Compound	Functional	Remark	E_seg relative to the same defect in bulk TaN (negative = bound) [eV]
diffusion of the Ta vacancy along the Σ13 (31-40) twin boundary in WC-type TaN	RPBE	not checked against measurements	-0.91